Calculated properties

Formula & Case & Functional & Remark & Arrhenius activation energy of the reaction from the adsorbed state (250 °C) [eV] & Log10 of the rate constant of the reaction from the adsorbed state in s⁻¹ (250 °C) \\
\hline
methylated amorphous SiO2 (a model of SiOCH), with 2.8 Si-CH3 and 1.4 OH per nm², carrying the product of O-H* + Mo(NMe2)4 → O-Mo(NMe2)3* + HNMe2 & reaction Mo(NMe2)3* + H2 → MoH(NMe2)2* + HNMe2, cell footprint 1.45 nm², gas pressure set to 10 Pa & transition-state theory on rev-vdW-DF2//r2SCAN+rVV10 & not checked against measurements; a bond of the adsorbed molecule is much longer than in the gas; one patch of a glass that a learned potential made; the reference surface isn't in its lowest form; the reference surface relaxed to a lower form; the slab may have a lower form & 1.18 & 1.5 \\